AlZnVTi₃C₂ (space group #8) by HSE06 (remark: doubtful: it includes the strain energy of another functional's geometry) → energy of mixing from V4ZnAlC2 and Ti4ZnAlC2 in the P-6m2 structure -8.119 meV/atom